According to RPBE//r2SCAN+rVV10, the etch step *GaCl2 + Cl2(g) → *GaCl2-Cl + Cl (on 1 P), where Cl is shared with Ga (Cl2 splitting its Cl-Cl bond; once the site has reacted with 2 Cl2) on clean GaP(110) surface (1.25 nm² cell) (remark: not checked against measurements; a barrierless path may exist; a higher saddle may lie on the way; a lower path may exist; the molecule first splits at other atoms; the saddle covers only a later part of the step) has an activation energy E$_a$ referenced to the path's starting point of 0.31 eV and a barrier height relative to the separated reactants of -2.16 eV.
At the r2SCAN+rVV10 level, the reaction Zr-O + H2 → Zr-H + H-O of one molecule with one Zr-O bond in Zr$_2$Al$_2$O$_7$ (amorphous) (at the bond with the lowest transition state found) (remark: barely checked against measurements; a learned potential made the glass; probably about 0.2 eV too low, to judge by coupled cluster on molecules; the search is unsure in glasses with a metal) shows an E$_{act}$ with respect to the molecule's most favorable state next to the bond of 0.39 eV.